[HSE06] AlGaS3, Ga_Al^{0} in a sheet, supercell size: 20 atoms: electron affinity = 4.02 eV
[LDA] GaSe2 [P-1], sheet, 1 layer: electron affinity = 4.26 eV